Calculated properties

Ga4Se3Te3 (space group Cm), (010) surface, 4.0 Å film by WC -> electron affinity χ 3.72 eV
InGa3N2As2 (space group Cm), (010) surface, 3.6 Å film by HSE03 -> electron affinity χ 3.19 eV
cesium uranium oxide (Cs2UO4) (space group I4/mmm), (100) face, d_slab = 4.4 Å by DFT-PBEsol -> electron affinity χ 1.85 eV
hafnium zirconium selenide (Hf2Zr3Se10) (space group C2/m), nanosheet, 1L by r2SCAN+D3(BJ) -> electron affinity χ 5.08 eV